- AgSbP2Se6 (P21): r2SCAN+rVV10 theoretical least direct gap 1.40 eV
- NaLiCO3 (#176): HSE06+D3 theoretical least direct gap 7.07 eV, density 2.37 g/cm³
- SrWO4 (P4/nbm): HSE06 hybrid DFT theoretical least direct gap 5.46 eV, density 6.30 g/cm³; vs measured: SrWO4 (scheelite, I41/a): density = 6.354 g/cm³
- Ba2Mn2SbAsF2 (#129): HSE06 hybrid DFT theoretical least direct gap 1.50 eV
- SrHgTi2O6 (#137): HSE06 hybrid DFT theoretical least direct gap 3.08 eV
- rock-salt PbTe (Fm-3m): HSE06 hybrid DFT theoretical least direct gap 1.16 eV; vs measured: smallest direct gap = 0.32 eV (rocksalt, 300 K)
- Cs2Ni3S4 (#194): HSE06 hybrid DFT theoretical least direct gap 2.75 eV
- Na9NS3 (#221): r2SCAN meta-GGA theoretical least direct gap 1.03 eV